First-principles data

Q: What does r2SCAN+rVV10//rev-vdW-DF2 give for CH$_3$C(CH$_3$)N on Si-terminated CoSi$_2$(111) (remark: the same calculation in rev-vdW-DF2 missed its lab check)?
A: The E$_f$ [CH$_4$(g)/NH$_3$(g)/H$_2$(g) reference] is 2.02 eV.

Task: estimate the DFT-HSE06 result for N occupying the oxygen site in amorphous 3:1:2 In-Ga-Zn oxide (at an O site originally bonded to In at 2.08 Å, In at 2.09 Å, In at 2.12 Å, Fermi level at the conduction band minimum, against ½N2 and ½O2) (remark: a learned potential made the glass; not checked against measurements, and a related check on crystals missed; a single hole may be bound too weakly; one site in one model).
Answer: formation energy at charge 0 4.51 eV

Task: estimate the DFT-r2SCAN result for O-site Cl in amorphous In-Zn mixed oxide ([In]:[Zn] = 1:5) (at an O site originally bonded to Zn at 1.94 Å, Zn at 1.94 Å, Zn at 2.03 Å, Zn at 2.14 Å, Fermi level at the conduction band minimum, against ½Cl2 and ½O2) (remark: a learned potential made the glass; not checked against measurements; one site in one model; in a larger cell the conduction band may take its electrons; includes a lasting rearrangement of the glass).
Answer: formation energy at charge -1 3.58 eV

Q: What does RPBE//rev-vdW-DF2 give for BF$_2$ on Rh(111) (remark: the same calculation in rev-vdW-DF2 missed its lab check)?
A: The E$_f$ [HF(g)/BH$_3$(g)/H$_2$(g) reference] is -2.90 eV.

Q: What does r2SCAN+rVV10//rev-vdW-DF2 give for TaHF$_4$ on Al-terminated Al$_3$Ta(110) (remark: the same calculation in rev-vdW-DF2 missed its lab check)?
A: The formation energy relative to Ta(s), HF(g) and H$_2$(g) is -6.78 eV.

Task: estimate the DFT-HSE06 result for near-interface oxygen vacancy in a-HfO$_2$/a-In$_2$O$_3$ (1.7 Å into the amorphous HfO2 from interface 2, at a site bonded to 3 Hf + 1 In, Fermi level at the VBM of amorphous In2O3, against O2 molecules) (remark: one site in one model; a nearby site is lower; a lower state of another sort isn't counted; a lower structure may be missing; not checked against measurements).
Answer: formation energy of the defect with charge q = +2 -2.56 eV

Task: estimate the DFT-HSE06 result for missing oxygen atom in amorphous In-Ga-Zn oxide with In, Ga and Zn in the atomic ratio 1:1:2 (mean over 3 sites with 2 Ga + 1 Zn around the O site, Fermi level at the conduction band minimum, against ½O2) (remark: a learned potential made the glass; not checked against measurements).
Answer: formation energy at charge +2 3.77 eV

Task: estimate the rev-vdW-DF2 result for CF$_2$ on Ir(111) (remark: this method missed its lab check).
Answer: E$_f$ [HF(g)/CH$_4$(g)/H$_2$(g) reference] 1.85 eV